Simulation summary

Calculations on the gas-phase dissociative electron attachment e⁻ + iPr-amd → CH3CHNC(CH3)NCH(CH3)2 + CH3⁻ (parent molecule: the neutral radical of the N,N'-diisopropylacetamidinato ligand) with B2GP-PLYP-D3(BJ)//ωB97X-D3(BJ) (remark: not checked against measurements) yield a thermochemical threshold Eth(0 K) of 0.92 eV.